Q: What does GFN1-xTB (tight binding) give for AlB4N3P2 (R3m, No. 160) (-2% isotropic strain within the (0001) plane)?
A: The volume is 9.2 Å³/atom.

Q: What does r2SCAN give for Fe2GaV (Fm-3m, No. 225)?
A: The volume is 11.5 Å³/atom.

Task: estimate the r2SCAN result for Pt2CuAl (I4/mmm).
Answer: volume 13.8 Å³/atom

Q: What does LDA+U give for Fe2GdSi2 (I4/mmm, No. 139)?
A: The volume is 14.4 Å³/atom.

Q: What does r²SCAN+SOC give for C3Ta2Ti4 (P3m1, No. 156)?
A: The volume is 13.3 Å³/atom.

Task: estimate the r2SCAN result for BiHSrZn (P3m1, No. 156).
Answer: volume 22.5 Å³/atom

Q: What does AM05 give for Ag3Au3NbS8Ta (C222, No. 21)?
A: The volume is 25.9 Å³/atom.

Q: What does PBEsol give for BiF6KNaRb (F-43m, No. 216)?
A: The volume is 18.0 Å³/atom.

Task: estimate the PBEsol result for CuNiYZn (R3m, No. 160).
Answer: volume 16.4 Å³/atom

Task: estimate the HSE06 result for Zn3CdSSeTe2 (Cm).
Answer: volume 26.5 Å³/atom

Task: estimate the HSE06 result for CdHgSeTe (Cm, No. 8).
Answer: volume 32.1 Å³/atom

Task: estimate the r2SCAN result for NbCu (P4/mmm).
Answer: volume 14.8 Å³/atom